Computed values

K2PbZrTe4 (space group P2/m, #10), neutral lead vacancy (V_Pb), pure-element reservoirs, 32-atom supercell by LDA (remark: doubtful: it includes the strain energy of another functional's geometry) → formation energy 2.53 eV
Sc6Ag5Sn, (001)-cut slab, approx. thickness: 7 Å, orientation: {110} (parent cubic basis), substitution: Cd for outermost Ag by r2SCAN → density of states within about 0.2 eV of the Fermi level 1.085 states/eV per atom